Calculations on ScZr$_{2}$Al [No. 123] with r2SCAN yield a bulk modulus of 89 GPa. With r2SCAN+rVV10, we obtain for C8H19AlCl2N2 [No. 4] a bulk modulus of 9 GPa. With r2SCAN+rVV10, we obtain for CsSb2S4 [P-1] a bulk modulus of 22 GPa. With r2SCAN, we obtain for CaLa4Si3O13 [P63] a bulk modulus of 122 GPa. With r2SCAN, we obtain for C14 Laves phase YbMg$_{2}$ a bulk modulus of 34 GPa. With r2SCAN, we obtain for K$_{2}$SrBe$_{2}$F$_{8}$ [No. 166] a bulk modulus of 50 GPa. Calculations on YCr$_{2}$Fe$_{2}$ [No. 139] with r2SCAN yield a bulk modulus of 72 GPa. Calculations on Ta$_{12}$P$_{7}$ [No. 174] with r2SCAN yield a bulk modulus of 232 GPa.